Simulation summary

## elemental silicon (Fd-3m, #227), periodically ordered alloy containing 1 Mg_Si per 16 Si lattice sites, charge-neutral Si15Mg cell with F-43m symmetry, sheared on the (111) plane in the [11-2] direction, remaining stresses relaxed to zero
DFT-r2SCAN results
distance between the Si-Si neighbours that the load stretches most (at 38.5% shear strain): 2.445 Å
distance between the Si-Si neighbours that the load stretches most (at 42% shear strain): 2.448 Å